Task: estimate the r2SCAN+rVV10//rev-vdW-DF2 result for the reaction Mo((CH3)3CN)2Cl2* + Zn(C2H5)* → Mo((CH3)3CN)2Cl* + Zn(C2H5)Cl* on Mo(110) (remark: the same calculation in rev-vdW-DF2 missed its lab check; the barrier may be far too high, as the path may not begin at the reactant's lowest pose; only an estimate, as no saddle converged; a reactant or product has no intact minimum).
Answer: transition-state energy relative to the separately adsorbed reactants 0.54 eV

Q: What does rev-vdW-DF2 give for cyclo[C(CHCH)CHCHCHCH]_ad + O_ad → cyclo[C(CHC)CHCHCHCH]_ad + OH_ad on the (111) surface of Rh (remark: this method missed its lab check)?
A: The transition-state energy relative to the separately adsorbed reactants is 1.32 eV.